Calculated properties

Task: estimate the r2SCAN+rVV10 result for a shorted capacitor of wurtzite Al0.67Sc0.33N (0001) between Pd(001) electrodes (8 cation planes thick, ordered alloy with zigzag chains of the rarer cation, fcc Pd strained to fit the film, abrupt single-domain model) (remark: not checked against measurements; the electrode is strained by up to 6.7%; an electrode reconstructed).
Answer: P_z(film center)/P_z(bulk) 96 %

Q: What does r2SCAN+rVV10 give for a ferroelectric Pca2_1 HfO2(001) film sandwiched between Ti-terminated TiN(111) electrodes under short-circuit conditions (8 cation planes thick, rock-salt TiN strained to fit the film, abrupt single-domain model, polarization counted from cubic fluorite, with 1 O removed for each outermost cation at its top interface, polarized away from the top interface) (remark: not checked against measurements)?
A: The P_z(film center)/P_z(bulk) is 97 %.